crystal, symmetry, method, shortest Pt–In bond length [angstrom], shortest Au–In bond length [angstrom], shortest Sc–Au bond length [angstrom]
Au2In3PtSc3, P-62m, r2SCAN meta-GGA, 2.73, 2.81, 2.96